Crystal; Space group; Theory; Remark; Result; lab value
In2 Te6 Zn3; P3m1, No. 156; PBE+D3; doubtful: it includes the strain energy of another functional's geometry; ΔEf -0.44 eV per atom; -
Al1 Br3; C2/m, No. 12; PBE+D3(BJ); -; direction-averaged optical dielectric constant 3.792; -
Sb2 Te3; C2/m, No. 12; r²SCANh; -; theoretical direct band gap 0.785 eV; -
Ba2 O6 Sb1 V1; P4/mmm, No. 123; GGA-PBEsol; -; "volumetric mass density 6.740 g cm⁻³; average nearest-neighbor distance 2.170 angstrom; a-axis lattice constant 4.045 angstrom; unit-cell parameter c 8.180 angstrom; mean bond length between the Sb site and its 6 nearest neighbours 2.043 angstrom"; -
Cd4 S2 Se1 Te1; P3m1, No. 156; PET-OMat-S (machine-learned potential); -; "Voigt–Reuss–Hill shear modulus 14.93 GPa; E_VRH 40.33 GPa; single-crystal elastic constant C11 65.74 GPa; single-crystal elastic constant C12 36.36 GPa; single-crystal elastic constant C13 31.04 GPa; single-crystal elastic constant C33 75.61 GPa"; -
N8 Sn1 Ti5; R-3m, No. 166; GGA-PBE; -; ΔEf -1.00 eV per atom; -
perovskite KFeF3; -; GGA-PBE; -; "D(E) averaged from about 0.2 eV below to about 0.2 eV above EF 0.784 states/eV per atom; near-EF spin polarization -100 %; highest spin moment of any atom 3.569 μ_B"; ordered moment = 4.4 μB (perovskite, for Fe, neutron diffraction)
Ir2 O6 V1; P42/mnm, No. 136; r²SCAN; -; highest spin moment of any atom 1.220 μ_B; -